| Crystal | Symmetry | System | Theory | Remark | Result |
|---|---|---|---|---|---|
| hcp Fe | P63/mmc | Ir substituting for Fe, 1 in 36 | DFT (PBEsol) | doubtful | lattice parameter a 2.441 angstrom; c-axis length 3.870 angstrom; average bond length at the dopant site (12 nearest neighbors) 2.458 angstrom; lattice volume change on a per-atom basis 1.737 % |
| Sc5Y3N8 | #8 | - | r2SCAN meta-GGA | - | lattice parameter a 21.57 angstrom; lattice parameter b 3.291 angstrom; c-axis length 5.704 angstrom |
| AuPtW | #129 | - | DFT (PBEsol) | - | near-Fermi-level density of states (DOS, window half-width ≈ 0.2 eV) 0.433 states/eV per atom |
| Hg3CdMgS5 | #160 | (11-20) facet, 6.2 Å film | DFT (PBEsol) | - | ionization energy 5.70 eV |
| GaCo2Ir | #216 | (110) facet, 8.2 Å film | HSE06 hybrid DFT | - | E_vac − E_F 4.67 eV |
| Mn3N2 | - | thin film exposing the (101) face, about 11 Å thick, with Cd for the outermost Mn | HSE06 hybrid DFT | doubtful | E_vac − E_F 3.93 eV |
| monoclinic Y2O3 | C2/m | Sr substituting for Y (site 2 of 3), 1 in 12 | HSE06 hybrid DFT | - | substitutional energy 5.01 eV |
| ordered Mg0.6Hg0.4Se | #119 | (100) facet, 4.3 Å film | r2SCAN meta-GGA | - | surface formation energy 0.32 J/m² |
| cinnabar-type CdTe | - | nickel dopant on a cadmium site, 8.33% Ni | HSE06 hybrid DFT | doubtful | net spin magnetization integrated over the cell 2 μB; max. atomic spin moment m_s 1.545 μB |
| Al5Ni3Ru2 | #65 | (100) facet, 8.1 Å film | r2SCAN meta-GGA | - | surface formation energy 2.19 J/m² |
| MoWTa2N4 | #156 | neutral tantalum-on-molybdenum antisite defect, 32-atom cell | DFT (PBEsol) | - | near-Fermi-level density of states (DOS, window half-width ≈ 0.4 eV) 0.279 states/eV per atom |
| WVTi | #129 | (100) facet, 9.3 Å film | r2SCAN meta-GGA | - | near-Fermi-level density of states (DOS, window half-width ≈ 0.2 eV) 1.084 states/eV per atom |
| ordered ZnS0.8Te0.2 | #82 | (100) facet, 8.7 Å film | r2SCAN+D3(BJ) | - | conduction band minimum below the vacuum level 3.66 eV |
| Mo4W2Ta2Ti | #12 | - | r2SCAN+SOC | - | cell volume per atom 16.2 Å³/atom |
| Al2TeSe | P3m1 | Cd substituting for Al (site 2 of 4), 1 in 16 | PET-OMat-S+D3(BJ) (machine-learned potential) | - | substitutional energy 0.61 eV |
| GaAl2B3N6 | #157 | - | B3LYP | - | computed maximum bandgap in the neighbourhood of the Fermi energy 5.952 eV; computed energy of the lowest unoccupied state relative to the highest occupied state 5.952 eV |